First-principles data

DFT (r2SCAN) gives interstitial O at the asymmetric 33.6° grain boundary (-2 -13 5)/(-3 -3 2) (Σ33) in bcc Mo (site ranked 47 of 90 from the most stable by a learned potential, 0.72 solute atoms per nm²) a shortest O-Mo distance of 1.98 Å, a Bader charge of the O solute of -1.26 e and a Voronoi volume of the O solute of 11.3 Å³.